First-principles data

4H-SiC (P6$_{3}$mc), fluorine–magnesium complex (F$_{\mathrm{C}}$–Mg$_{\mathrm{Si}}$), global-minimum configuration found for each charge state / HSE (remark: not checked against measurements) / lowest of the three principal elastic dipole components, charge -1, Fermi level pinned to the VBM (positive = lattice dilation) 0.3 eV / intermediate principal component of the defect elastic dipole in charge state -1, Fermi energy at the valence-band maximum, positive for a defect that expands the host 10.2 eV / maximum eigenvalue of the elastic dipole tensor P$_{ij}$ for q = -1 and E$_{F}$ = E$_{VBM}$ (positive = expansive) 33.9 eV
α-Al$_{2}$O$_{3}$ (R$\bar{3}$c), interstitial hafnium atom, at the energy minimum of the migration path / r²SCAN (remark: not checked against measurements) / lowest of the three principal elastic dipole components, charge +2, Fermi level pinned to the VBM (positive = lattice dilation) 36.2 eV / intermediate principal component of the defect elastic dipole in charge state +2, Fermi energy at the valence-band maximum, positive for a defect that expands the host 36.2 eV / maximum eigenvalue of the elastic dipole tensor P$_{ij}$ for q = +2 and E$_{F}$ = E$_{VBM}$ (positive = expansive) 62.2 eV
wurtzite GaN (P6$_{3}$mc), beryllium–iron complex (Be$_{\mathrm{Ga}}$–Fe$_{\mathrm{Ga}}$), global-minimum configuration found for each charge state / DD-r²SCAN (remark: not checked against measurements) / algebraically smallest eigenvalue of P$_{ij}$, the elastic dipole tensor, in the 0 charge state (positive if the crystal expands) -6.4 eV / intermediate eigenvalue of the elastic dipole tensor in charge state 0 (positive for lattice expansion) -5.0 eV / largest eigenvalue of the defect force-dipole tensor at charge 0 (positive when the defect expands the lattice) -1.5 eV